According to DD-PBE0 on r²SCAN geometries, an extra Rh atom in amorphous TiO2 (charge +1, Fermi level at mid-gap, mean over cells' lowest sites) (remark: not checked against measurements; a learned potential made the glass) has a formation energy with μ_Rh set to the energy of an isolated Rh atom of -4.37 eV.
According to r²SCAN, a substitutional rhenium impurity at the silicon site in orthorhombic IrSi (#62) (rich limits set by the pure elements or spontaneous vacancies, ignoring other compounds) (remark: not checked against measurements) has a heat of solution of bulk rhenium at the Ir-rich limit of 1.69 eV and a heat of solution of bulk rhenium at the Si-rich limit of 3.15 eV.
According to optB86b-vdW on r²SCAN geometries, a substitutional aluminum impurity at the titanium site in orthorhombic TiSi (#62) (remark: not checked against measurements) has a solution energy of Al relative to bulk Al and bulk Ti of 2.74 eV.
According to optB86b-vdW on r²SCAN geometries, a substitutional iridium impurity at the nitrogen site in cubic WN (#221) (remark: not checked against measurements) has an Ir impurity formation energy, referenced to bulk Ir and N₂ of 4.28 eV.
According to r²SCAN, iron at an interstitial site in hexagonal Ti₃SiC₂ (#194) (remark: not checked against measurements) has a Fe defect formation energy (reference: elemental bulk Fe) of 1.07 eV.
According to RPBE on r²SCAN geometries, Hf on V's site in V2N (P-31m) (remark: not checked against measurements) has a solution energy of Hf relative to bulk Hf and bulk V of 0.38 eV.
According to RPBE on r²SCAN geometries, beryllium at an interstitial site in cubic RuSi (#221) (remark: not checked against measurements) has a Be defect formation energy (reference: elemental bulk Be) of 3.58 eV.
According to r²SCAN, interstitial Ni in amorphous Al₃O₃N (charge +1, Fermi level at mid-gap, mean over cells' lowest sites) (remark: not checked against measurements; a learned potential made the glass; the glass settled further in some cells) has a solution energy with respect to elemental bulk Ni of 1.85 eV and a formation energy with μ_Ni set to the energy of an isolated Ni atom of -2.74 eV.
At the RPBE on r²SCAN geometries level, a substitutional gallium impurity at the molybdenum site in cubic Mo₃Si (#223) (rich limits set by the pure elements or spontaneous vacancies, ignoring other compounds) (remark: not checked against measurements) shows a heat of solution of bulk gallium at the Mo-rich limit of 1.73 eV and a heat of solution of bulk gallium at the Si-rich limit of 1.33 eV.
At the RPBE on r²SCAN geometries level, a substitutional osmium impurity at the copper site in tetragonal CuAl₂ (#140) (remark: not checked against measurements) shows a solution energy of Os relative to bulk Os and bulk Cu of -0.43 eV.
According to r²SCAN, interstitial Mo in amorphous Y₂O₃ (charge +2, Fermi level at mid-gap, mean over cells' lowest sites) (remark: not checked against measurements; a learned potential made the glass; an electronic state is unsure; the glass settled further in some cells) has a solution energy with respect to elemental bulk Mo of 1.38 eV and a formation energy with μ_Mo set to the energy of an isolated Mo atom of -4.23 eV.
According to r²SCAN, a substitutional platinum impurity at the nickel site in orthorhombic Ni₂Si (#62) (the lowest of the inequivalent sites) (remark: not checked against measurements) has a solution energy of Pt relative to bulk Pt and bulk Ni of 0.11 eV.